Crystal & Symmetry & Case & Method & Remark & Orientationally averaged effective hole mass (harmonic average) [m₀] \\
\hline
CH$_3$N$_3$O$_2$S & P$\bar{1}$ & - & r2SCAN+rVV10 & doubtful & 4.473 \\
Zr$_3$TiO$_8$ (zirconium titanium oxide) & I$\bar{4}$2m & (001) in-plane biaxial strain of +1.6%, no out-of-plane cell relaxation & DFT-r2SCAN & doubtful & 1.802 \\